First-principles data

bare NiSi(010), in the setting Pnma, whose b is the shortest axis, surface Si atom (bonded to 4 Ni and Si, and to N of the adsorbate; 0.2 Å above the adsorbate-free surface's top heavy atom) beside intact adsorbed HfCp(NMe2)3, coverage 0.44 per nm²; r²SCAN ΔSCF on r²SCAN+rVV10 geometries (remark: its lab check passed, but had no case like this; the thin slab distorts; the surface is metastable, as it has a lower form); core-level Si 2p3/2 binding energy (from the Fermi level, calibrated to one measured line): 100.01 eV; core-level Si 2p3/2 binding-energy shift (relative to the substrate's own line): 0.44 eV; initial-state part of the Si 2p3/2 shift (relative to the substrate's own line): 0.37 eV; final-state (screening) part of the Si 2p3/2 shift (relative to the substrate's own line): 0.07 eV
Si0.5Ge0.5(100)-(2×1), with one H on each dimer atom, surface Si atom (bonded to Si and 2 Ge, and to Si of the adsorbate; 0.1 Å below the adsorbate-free surface's top heavy atom) beside the adsorbed product of the step Si-H* + Si2Cl6 → Si-Si(SiCl3)Cl2* + HCl (SiCl3 = trichlorosilyl), coverage 0.82 per nm²; PBEsol ΔSCF on r²SCAN+rVV10 geometries (remark: its lab check passed, but had no case like this; one random arrangement of the alloy; the product may have lower forms); core-level Si 2p3/2 binding energy (from the vacuum level of the adsorbate-free surface, calibrated to one measured line): 104.20 eV; core-level Si 2p3/2 binding-energy shift (relative to the substrate's own line): 0.12 eV
hydroxylated monoclinic HfO2 (-111) facet with 2.3 terminal OH and 2.3 μ-OH groups per nm², Si atom (bonded to 3 I, and to O of the surface) of intact adsorbed SiI4, adsorbed at a surface density of 0.76 × 10¹⁴ per cm²; PBEsol ΔSCF on r²SCAN+rVV10 geometries (remark: its lab check passed, but had no case like this; partly dissociated, with a bond stretched by over 18%; at best metastable, as a reacted form is lower); core-level Si 2p3/2 binding energy (from the vacuum level of the adsorbate-free surface, calibrated to one measured line): 107.64 eV
clean β-Si3N4(10-10) slab, Si atom (in ClH2Si; bonded to 2 H and Cl, and to N of the surface) of reacted SiH2Cl2 (split into ClH2Si (on N) and Cl (on Si)), adsorbed at a surface density of 0.76 × 10¹⁴ per cm²; HSE06 ΔSCF on r²SCAN+rVV10 geometries (remark: its lab check passed, but had no case like this; other products may be lower); core-level Si 2p3/2 binding energy (from the vacuum level of the adsorbate-free surface, calibrated to one measured line): 107.25 eV; core-level Si 2p3/2 binding-energy shift (relative to the substrate's own line): -0.18 eV